DFT results

| Formula | Symmetry | Functional | ΔE(VB1–VB2) [eV] |
|---|---|---|---|
| Ti2RuPdSb2 | I-42d | r²SCAN | 0.00 |
| C24H36N2O4S2 | P-1, no. 2 | r²SCAN+rVV10 | 0.29 |
| PtAgLiCl6 | P-31c, no. 163 | r²SCAN | 0.00 |
| HgLaRbS3 | Cmcm, no. 63 | r²SCAN+rVV10 | 0.00 |
| KAg3Se2 | C2/m | r²SCAN | 0.02 |
| C8H14N4S | P-1 | r²SCAN+rVV10 | 0.00 |
| Re3TlS4Cl2 | P-1, no. 2 | r²SCAN+rVV10 | 0.00 |
| ZrSc2Cs2S6 | C2/m, no. 12 | r²SCAN+rVV10 | 0.00 |
| C12H11Br2HgN3O2 | P-1, no. 2 | r²SCAN+rVV10 | 0.02 |
| C6N2Se2S2Cl2 | P21/c | r²SCAN+rVV10 | 0.00 |
| BeLiRbF4 | P63, no. 173 | r²SCAN | 0.00 |
| Au2Rb6BrCl3 | C2/m, no. 12 | r²SCAN+rVV10 | 0.00 |